1. gaseous P(OH)(OiPr)2, name: hydroxydiisopropoxyphosphine: binary-encounter-Bethe (BEB) theory on Hartree-Fock orbitals with an ωB97M-V threshold (remark: this method missed its lab check) maximum total electron-impact ionization cross section 22.5 Å²
2. gaseous AlMePh, name: methyl(phenyl)aluminium: binary-encounter-Bethe (BEB) theory on G0W0 levels//ωB97X-D3(BJ) (remark: this method missed its lab check) maximum total electron-impact ionization cross section 21.3 Å²